compound & space group & case & method & remark & surface energy γ relative to the bulk crystal and gas-phase H$_2$ [J m-2] \\
\hline
SnSi$_2$ (tin silicide) & #156 & (11-20) slab, 4.1 Å film, hydrogen-capped & r²SCAN+D3(BJ) & doubtful: it includes the strain energy of another functional's geometry & 0.261 \\
zinc-blende SiGe (110) surface & - & 7.9 Å film, hydrogen-capped & GGA-PBE & doubtful: it includes the strain energy of another functional's geometry & 0.132 \\
4H-SiC & P63mc & (10-10) surface, 10.7 Å film, hydrogen-capped & DFT-LDA & - & -0.292 \\
body-centered tetragonal C (101) surface & - & 10.8 Å film, hydrogen-capped & PET-MAD-S 1.6+D3(BJ) (machine-learned potential) & - & -0.398 \\
Ge1 Si5 (100) surface & #44 & 3.9 Å film, hydrogen-capped & SCAN & doubtful: it includes the strain energy of another functional's geometry & 0.147 \\
SnGe (tin germanide) & #166 & (0001) slab, 14.1 Å film, hydrogen-capped & PET-MAD-S 1.6 (machine-learned potential) & - & 0.520 \\
Ge1 Si1 Sn2 (11-20) surface & #160 & 8.7 Å film, hydrogen-capped & GGA-PBE & - & 0.348 \\
gray tin (Sn) & - & (111) slab, 11.3 Å film, hydrogen-capped & GGA-PBE & doubtful: it includes the strain energy of another functional's geometry & 0.334 \\
SnSi$_3$ (tin silicide) & #10 & (100) slab, 11.4 Å film, hydrogen-capped & SevenNet-l3i5 (machine-learned potential) & - & 0.190 \\
Ge (001) surface & #96 & 7.1 Å film, hydrogen-capped & PET-OMat-S (machine-learned potential) & - & 0.361 \\
C2 Ge1 Si1 (100) surface & #115 & 7.9 Å film, hydrogen-capped & r²SCAN & - & -0.200 \\
Si1 Sn1 (100) surface & #44 & 8.4 Å film, hydrogen-capped & DFT-LDA & doubtful: it includes the strain energy of another functional's geometry & 0.057 \\
Ge1 Si3 (11-20) surface & #156 & 3.9 Å film, hydrogen-capped & GGA-PBEsol & - & 0.211 \\
Ge1 Si1 Sn1 (11-20) surface & #156 & 6.2 Å film, hydrogen-capped & PET-OMat-S (machine-learned potential) & - & 0.173 \\
C1 Si5 (100) surface & #119 & 5.4 Å film, hydrogen-capped & GGA-PBE & doubtful: it includes the strain energy of another functional's geometry & -0.342 \\
Ge2Si & Cmcm & (001) surface, 9.9 Å film, hydrogen-capped & PET-OMat-S (machine-learned potential) & - & 0.158 \\
Si (001) surface & - & 8.2 Å film, hydrogen-capped & GGA-PBEsol & - & 0.494 \\
Ge1 Si2 Sn1 (11-20) surface & #156 & 4.1 Å film, hydrogen-capped & GGA-PBE & - & 0.169 \\
Ge2 Si1 Sn1 (110) surface & #122 & 8.3 Å film, hydrogen-capped & DFT-LDA & doubtful: it includes the strain energy of another functional's geometry & 0.196 \\
Ge1 Si3 Sn2 (100) surface & #119 & 8.3 Å film, hydrogen-capped & PET-MAD-S 1.6 (machine-learned potential) & - & 0.337 \\
wurtzite SnC (10-10) surface & - & 9.2 Å film, hydrogen-capped & GGA-PBEsol & - & -0.166 \\
Ge5 Si1 (010) surface & #44 & 18.2 Å film, hydrogen-capped & r²SCAN & - & 0.345 \\
Ge3 Si1 (110) surface & #12 & 3.8 Å film, hydrogen-capped & GGA-PBEsol & - & 0.342 \\
SnGe$_4$ (tin germanide) & #12 & (100) slab, 18.2 Å film, hydrogen-capped & r²SCAN & doubtful: it includes the strain energy of another functional's geometry & 0.378 \\